Calculated properties

When the reaction Ru(chd)(CO)3 → RuC9H8O3(NH2)* (in which the surface's Si-N bond parts, with what it took from the surface in brackets; Ru(chd)(CO)3 = tricarbonyl(1,3-cyclohexadiene)ruthenium) at a full inhibitor layer of acetylacetone (enol) (bound by Hacac + NH2* → C5H7O2* + NH3; 3.4 per nm²) on non-crystalline Si₃N₄ with 4.3 surface NH₂ and 4.3 surface NH per square nanometer (1.16 nm² cell) is calculated with rev-vdW-DF2//r²SCAN+rVV10 (remark: not checked against measurements; from a constrained structure, not a true saddle; its edge-sharing tetrahedra may be unusually reactive; one patch of a glass that a learned potential made; the slab has a lower form), the transition-state energy (relative to the separated reactants) is 3.95 eV, the activation barrier (from the adsorbed state) is 4.50 eV and the shift of the transition-state energy by the inhibitor (inhibited less uninhibited surface, each at its best site) is 3.01 eV.
When the reaction [C6H5N]H* + Mo(NMe2)4 → [C6H5N]Mo(NMe2)3* + HNMe2 (Mo(NMe2)4 = tetrakis(dimethylamido)molybdenum) at a full inhibitor layer of aniline (bound by aniline + OH* → C6H6N* + H2O; 4.5 per nm²), less one molecule per cell, on amorphous Al₂O₃ with 7.2 OH/nm² (1.11 nm² cell) is calculated with rev-vdW-DF2//r²SCAN+rVV10 (remark: not checked against measurements; an unconfirmed saddle; its electronic state is in doubt; one patch of a glass that a learned potential made; the slab has a lower form), the transition-state energy (relative to the separated reactants) is 1.92 eV and the activation barrier (from the adsorbed state) is 2.53 eV.
When the reaction Ru(EtCp)2 → C14H17Ru* + H* (by C-H scission, on the surface's metal atoms; Ru(EtCp)2 = bis(ethylcyclopentadienyl)ruthenium) at a full inhibitor layer of CF3COOH (bound by CF3COOH → C2O2F3* + ½ H2; 5.6 per nm²) on pristine TiN(100) (1.78 nm² cell) is calculated with optB88-vdW//r²SCAN+rVV10 (remark: not checked against measurements; from a constrained structure, not a true saddle), the transition-state energy (relative to the separated reactants) is 3.34 eV, the activation barrier (from the adsorbed state) is 4.37 eV and the shift of the transition-state energy by the inhibitor (inhibited less uninhibited surface, each at its best site) is 3.13 eV.
We ran rev-vdW-DF2//r²SCAN+rVV10 on the reaction [C4H7O2]* + Mo(CO)6 → [C4H7O2]Mo(CO)5* + CO at a full inhibitor layer of butanoic acid (bound by nPrCOOH + OH* → C4H7O2* + H2O; 3.4 per nm²) on amorphous SiO₂ with 4.1 OH/nm² (1.45 nm² cell) (remark: not checked against measurements; an unconfirmed saddle; one patch of a glass that a learned potential made; the slab has a lower form) and found that its transition-state energy (relative to the separated reactants) is 0.56 eV and its activation barrier (from the adsorbed state) is 1.02 eV.
We ran r²SCAN+rVV10 on the reaction MoO2Cl2 → MoO2Cl* + Cl* at a full inhibitor layer of butylphosphonic acid (bound by BuPO3H2 → PC4H10O3* + ½ H2; 5.7 per nm²) on bare ruthenium(0001) (1.57 nm² cell) (remark: not checked against measurements; an inhibitor lifts off the surface, over an unknown barrier; includes a rearrangement of the surface; the inhibitors move aside, over an unknown barrier; the reference layer relaxed to a lower form; the top may be a constrained point on the way into the layer) and found that its transition-state energy (relative to the separated reactants) is -0.39 eV.
We ran optB88-vdW//r²SCAN+rVV10 on the reaction [CH3S]* + Hf(NMe2)4 → NMe2* + [CH3S]Hf(NMe2)3 (Hf(NMe2)4 = tetrakis(dimethylamido)hafnium) at a full inhibitor layer of methanethiol (bound by MeSH → CH3S* + ½ H2; 6.1 per nm²) on bare copper(111) (1.48 nm² cell) (remark: not checked against measurements; a lower path may exist; an unconfirmed saddle) and found that its transition-state energy (relative to the separated reactants) is 1.49 eV and its activation barrier (from the adsorbed state) is 2.37 eV.
We ran r²SCAN on r²SCAN+rVV10 geometries on the reaction Si-O + HBr → Si-Br + H-O of one molecule with one Si-O bond in methyl-terminated OSG (SiCOH) with Me/Si ≈ 0.67 (Si₂₇C₁₈O₄₅H₅₄ cell) (at one 1.63 Å bond picked for a low transition state, with the attacked Si bonded to 3 O and 1 C, and the leaving O to 2 Si at an angle of 140° to the bond) (remark: barely checked against measurements; the glass is a bond-switching model; probably about 0.2 eV too low, to judge by coupled cluster on molecules) and found that its transition-state energy (relative to the free gas and the empty glass) is 1.08 eV and its activation barrier (from the molecule's lowest state beside the bond) is 1.20 eV.
When the reaction [C5H7O2]* + Zr(NMe2)4 → NMe2* + [C5H7O2]Zr(NMe2)3* (Zr(NMe2)4 = tetrakis(dimethylamido)zirconium) at a full inhibitor layer of acetylacetone (enol) (bound by Hacac → C5H7O2* + ½ H2; 2.7 per nm²) on bare W(110) (1.48 nm² cell) is calculated with optB88-vdW//r²SCAN+rVV10 (remark: not checked against measurements; a higher saddle may lie on the way), the transition-state energy (relative to the separated reactants) is 2.06 eV and the activation barrier (from the adsorbed state) is 3.00 eV.
When the reaction [C4H12NSi]* + Ru(tmm)(CO)3 → [C4H12NSi]Ru(tmm)(CO)2* + CO (Ru(tmm)(CO)3 = tricarbonyl(trimethylenemethane)ruthenium) at a full inhibitor layer of bis(dimethylamino)dimethylsilane (bound by SiMe2(NMe2)2 + H* → SiC4H12N* + C2H7N; 3.1 per nm²), less one molecule per cell, on amorphous Ta₂O₅ with 4.7 OH/nm² (1.27 nm² cell) is calculated with ωB97M-V//r²SCAN+rVV10 (remark: not checked against measurements; an unconfirmed saddle; one patch of a glass that a learned potential made; the slab has a lower form), the transition-state energy (relative to the separated reactants) is 1.34 eV and the activation barrier (from the adsorbed state) is 1.90 eV.
We ran ωB97M-V//r²SCAN+rVV10 on the reaction Ru(dmbd)(CO)2* + H2 → Ru(dmbd)(CO)2(H2) (which leaves the surface) on amorphous HfO2 with 6.7 OH per nm², carrying the product of Ru(dmbd)(CO)3 → Ru(dmbd)(CO)2* + CO (1.19 nm² cell) (remark: not checked against measurements; a lower path may exist; one patch of a glass that a learned potential made; the precursor's own reaction is doubtful; the reference surface relaxed to a lower form; the saddle may be that of another motion) and found that its transition-state energy (relative to the separated reactants) is 0.52 eV.
We ran rev-vdW-DF2//r²SCAN+rVV10 on the reaction SiH3(NiPr2) → SiH3* + NiPr2* (SiH3(NiPr2) = (diisopropylamino)silane) at a full inhibitor layer of aniline (bound by aniline → C6H6N* + ½ H2; 2.6 per nm²) on bare molybdenum(110) (1.54 nm² cell) (remark: not checked against measurements; from a constrained structure, not a true saddle; the inhibitors move aside, over an unknown barrier) and found that its transition-state energy (relative to the separated reactants) is 4.22 eV, its activation barrier (from the adsorbed state) is 4.75 eV and its shift of the transition-state energy by the inhibitor (inhibited less uninhibited surface, each at its best site) is 6.59 eV.
When the reaction Zr-O + H2O → Zr-OH + H-O of one molecule with one Zr-O bond in amorphous ZrSiO4 (at one 2.23 Å bond picked as typical, with the attacked Zr bonded to 7 O, and the leaving O to 4 Zr at angles of 97°, 109° and 140° to the bond) is calculated with r²SCAN on r²SCAN+rVV10 geometries (remark: barely checked against measurements; a learned potential made the glass; other bonds change too; probably about 0.2 eV too low, to judge by coupled cluster on molecules; the search is unsure in glasses with a metal; the attacked bond doesn't fully break), the transition-state energy (relative to the free gas and the empty glass) is 1.25 eV.